formula & space group & case & functional & remark & result \\
\hline
NiCa6Sb2 & P-62m, #189 & (10-10) facet, thickness t = 14.2 Å & DFT-PBEsol & - & surface energy per unit area 0.61 J/m2 \\
Al2InScN4 & P3m1, #156 & (11-20) facet, thickness t = 6.6 Å & DFT-PBEsol & - & theoretical energy band gap 1.63 eV \\
wolframite-type scandium tantalate & P2/c, #13 & - & MN15 & - & theoretical largest gap near E_F 7.619 eV; theoretical gap between the highest occupied and lowest unoccupied levels 7.619 eV \\
ZnMgAlSbO6 & R3, #146 & - & TASK & - & effective mass of electrons 0.40 mₑ \\
ZnCoHfSc & P4mm, #99 & (110) facet, thickness t = 9.0 Å & PBEsol+DMFT & - & maximum long-time d-shell magnetic moment in the paramagnetic phase 0.323 Bohr magnetons; max. d-shell μ_inst 1.492 Bohr magnetons; quasiparticle mass enhancement factor m*/m_b 1.166 \\
Ni3Al8 & C2/m & Cu substituting for Ni (next to 12 Al), 1 in 9 & OFR2 & doubtful: it includes the strain energy of another functional's geometry & energy of substitution 0.80 eV \\
PdPt3W2 & Pmm2, #25 & - & DFT-HSE06 & - & average DOS within approximately ±0.2 eV of the Fermi level 0.420 states/eV per atom \\
IrTa & Pmma, #51 & niobium on the tantalum site (site 2 of 2), doped with 8.33% niobium & DFT-r2SCAN & - & unit-cell parameter a 13.77 Å; unit-cell edge length b 2.862 Å; cell length c 4.828 Å; average nearest-neighbor distance at the 12-coordinate dopant site 2.822 Å; change in average atomic volume 0.005 % \\
CuHf3 & P4/mmm, #123 & (110) facet, thickness t = 8.8 Å & DFT-HSE06 & - & theoretical energy band gap 0.00 eV \\
cubic strontium titanium oxide & - & tungsten on the titanium site, 1 out of 8 & r2SCAN+rVV10 & doubtful: the moment doesn't fit the electron count, so bands are partly filled on this k-mesh & total spin magnetic moment of the cell 1.332 Bohr magnetons; largest local spin magnetic moment μ_spin 0.240 Bohr magnetons \\
ScPtIn2 & Cmcm & (001) surface, 7.6 Å film & DFT-HSE06 & - & theoretical energy band gap 0.00 eV \\
VSc2MgO6 & P1, #1 & neutral oxygen monovacancy (site 1 of 6), 30 atoms/cell & DFT-PBEsol & - & theoretical gap between the highest occupied and lowest unoccupied levels 0.000 eV \\
AuAg5Te8 & I-4 & neutral Au-on-Ag antisite (next to 4 Te), 28-atom cell, from the pure elements & DFT-r2SCAN & - & ΔE_f 0.34 eV \\
Lu2S2Te & Immm, #71 & (010) facet, thickness t = 5.2 Å & r2SCAN+D3(BJ)-ATM+SOC & - & IP 5.86 eV \\
CuAsO4 & I-4, #82 & neutral antisite copper on the arsenic sublattice, 24 atoms/cell & DFT-HSE06 & - & mean radial shift ⟨Δr⟩ of the defect's first neighbours (negative if inward) 0.146 Å; maximum change in position of a host atom 0.154 Å \\
Nb2TiZr3Sc2C8 & C2/m, #12 & - & HSE12s+SOC & - & average DOS within approximately ±0.4 eV of the Fermi level 0.131 states/eV per atom \\
AlCuIrMg & F-43m, #216 & - & r2SCAN-L & doubtful & average DOS within approximately ±0.4 eV of the Fermi level 0.375 states/eV per atom \\
Ti3B4 & Immm, #71 & (010) facet, thickness t = 8.1 Å & r2SCAN+rVV10 & doubtful: it includes the strain energy of another functional's geometry & surface energy per unit area 4.08 J/m2 \\
BaCs2I4 & C2/m, #12 & (100) facet, thickness t = 13.4 Å & PET-MAD-S 1.6 (machine-learned potential) & - & surface energy per unit area 0.11 J/m2 \\
BiGaPt5 & P4/mmm, #123 & - & r2SCAN+SOC & - & average DOS within approximately ±0.4 eV of the Fermi level 0.411 states/eV per atom \\
Zn5MgSTe5 & Pm, #6 & - & DFT-r2SCAN & - & effective mass of electrons 0.18 mₑ \\
TlFrCl3 & Fm-3m, #225 & (110) facet, thickness t = 11.7 Å & DFT-r2SCAN & - & surface energy per unit area 0.15 J/m2 \\
Sn2Si5CGe6 & P1 & neutral Cu interstitial, 28-atom cell, from the pure elements & r2SCAN+rVV10 & doubtful: it includes the strain energy of another functional's geometry & ΔE_f 0.20 eV \\
pyrite-type platinum pernitride & - & - & DD-r2SCANH & - & theoretical largest gap near E_F 1.883 eV; theoretical gap between the highest occupied and lowest unoccupied levels 1.883 eV \\